Computed values

With r2SCAN ΔSCF on r2SCAN+rVV10 geometries, we obtain for a surface As atom (bonded to H and 3 Ga; 0.4 Å below the adsorbate-free surface's top heavy atom) beside the adsorbed product of the step H2O → OH* + H* (H2O dissociates at a bond to H) on clean (110) surface of GaAs (adsorption density 0.74 nm⁻²) (remark: its lab check passed, but had no case like this; the product may have lower forms) an arsenic 3d5/2 core-electron binding energy shift (ΔCEBE) from the same level in the substrate of 0.60 eV, an initial-state contribution to the substrate-referenced arsenic 3d5/2 binding-energy shift of 0.20 eV and a final-state contribution to the As 3d5/2 core-level shift relative to the substrate peak of 0.40 eV.